Simulation summary

According to DD-RSH-CAM, Ar_i in B-Nb2O5 (remark: the guest may have taken a host atom's site) has a shortest Ar–O separation, defect charge +3 of 2.59 Å. According to r2SCAN, Ar_i in Aurivillius-phase SrBi2Ta2O9 (space group Cmc21) (remark: the guest may have taken a host atom's site) has a shortest Ar–O separation, defect charge +2 of 2.72 Å.